crystal; space group; theory; median energy of the optical transitions [eV]
Ca6Si2NF; Fm-3m; PBEsol; 1.920